Within r²SCAN, Cu$_2$Nb$_2$B [P4/mbm] is found to have a formation energy from the elements of -0.14 eV/atom.

Within HSE06, ZnSrS$_2$ [Pnma] is found to have a calculated electronic band gap of 3.44 eV.

Within r²SCAN, La3Nb2Ge2 [P4/nmm] is found to have a D$_{calc}$ of 6.73 g/cc, a decomposition energy (negative if stable) of 91 meV atom⁻¹, a cohesive energy per atom of 5.19 eV/atom and a DOS at E$_F$ of 0.55 per eV per atom.

The (112) surface of Mn6GeSi [P4/mmm] was studied in r²SCAN, where its surface energy σ equals 1.60 J m-2.

Within HSE06, Cu$_3$LaSr$_2$O$_6$ [Pmma] is found to have a site magnetic moment (max.) of 0.67 Bohr magnetons and a J$_s$ of 0.00 T.

GaTi$_3$B$_8$(20-21) [P6/mmm] was studied in r²SCAN, where its surface energy σ equals 2.30 J m-2.

Within r2SCAN+rVV10, Mg$_2$OCN$_2$ [R-3m] is found to have a calculated minimum direct band gap of 4.77 eV.

Within r²SCAN, Hf2I3Br3 [P-62m] is found to have a D$_{calc}$ of 5.28 g/cc, a decomposition energy (negative if stable) of 3 meV atom⁻¹ and a cohesive energy per atom of 3.83 eV/atom.

Zr2VFe3 [P63/mmc] was studied in GGA-PBEsol, where its modulus of elasticity in shear equals 61 GPa and its elastic modulus equals 165 GPa.

Within r²SCAN, Mn$_4$CaC$_4$ [I4/m] is found to have a calculated electronic band gap of 0.00 eV.

Within r²SCAN, ScF$_3$ [Pnna] is found to have a modulus of elasticity in shear of 8 GPa and an elastic modulus of 22 GPa.

RhPdCa$_2$F$_8$ [C2/m] was studied in HSE06, where its magnetic moment per atom equals 0.00 Bohr magnetons per atom.

Within HSE06, NbSbO4 [Pna21] is found to have a formation energy from the elements of -2.15 eV/atom.

Within r2SCAN, harmonic, MoN2 [P-6m2] is found to have a frequency of the lowest-lying optic mode at the Brillouin-zone centre (r²SCAN, imaginary taken as negative) of 573 cm⁻¹, an ω$_{max}$(Γ) (r2SCAN, no LO-TO splitting) of 1084 cm⁻¹, a lowest wavenumber of the cell-doubling phonons calculated with r2SCAN (negative if imaginary) of 158 cm⁻¹, a softest unstable phonon frequency calculated with the r2SCAN functional (negative, or 0 if there is none) of 0 cm⁻¹, a maximum phonon energy ħω_max (r²SCAN) of 1084 cm⁻¹ and a r2SCAN phonon frequency averaged over all modes of 543 cm⁻¹.

AlBe$_{20}$Fe$_{20}$Si$_{19}$ [P4] was studied in r²SCAN, where its bulk modulus B equals 214 GPa.

Within r2SCAN+DMFT at 600 K with a fixed double counting, PdVAs [P-62m] (double counting: fixed, bands: r2scan, kelvin: 600) is found to have a spectral weight on magnetic ions normalised to the total at the poorer edge of the DMFT energy gap, assigned 0 if there is no gap or a broad band sets it of 0.00 %.